Computed values

Task: estimate the r2SCAN result for InGa3P4 [P3m1] (-3.6% biaxial strain in the (10-10) plane, other dimensions held).
Answer: nearest-neighbor distance averaged over all atoms 2.320 angstrom, shortest bond length from Ga to its first coordination sphere 2.288 angstrom and first-shell Ga bond distance (max.) 2.352 angstrom